Calculated properties

Q: What does PBEsol ΔSCF on r2SCAN+rVV10 geometries give for a surface N atom (bonded to H and Si, and to Si of the adsorbate; donating an H bond to N; level with the adsorbate-free surface's top heavy atom) beside the adsorbed product of the step N-SiHCl2* + NH3 → N-SiHCl(NH2)* + HCl (earlier: SiHCl3 binds at N-H and loses Cl as HCl) on β-Si$_3$N$_4$(0001) surface with 6.0 NH$_2$ and 6.0 NH groups per nm² (coverage 0.67 per nm²) (remark: its lab check passed, but had no case like this; the product may have lower forms)?
A: The N 1s core-electron binding energy (CEBE) from the adsorbate-free substrate's vacuum level on a scale anchored to one measured line is 401.61 eV and the ΔBE(N 1s) vs. the substrate peak is 1.06 eV.